First-principles data

## beta-InSe [P63/mmc]
PET-OMat-S+D3(BJ) (machine-learned potential) results
shear modulus (Hill average): 14.27 GPa
Young's modulus (Hill average): 36.55 GPa
elastic constant C11: 61.26 GPa
elastic constant C12: 22.18 GPa
elastic constant C13: 13.06 GPa
elastic constant C33: 39.61 GPa

## Ga2Hf3W3 [R32]
PET-OMat-S (machine-learned potential) results
shear modulus (Hill average): 25.68 GPa
Young's modulus (Hill average): 72.92 GPa
elastic constant C11: 216.5 GPa
elastic constant C12: 131.7 GPa
elastic constant C13: 132.4 GPa
elastic constant C33: 159.7 GPa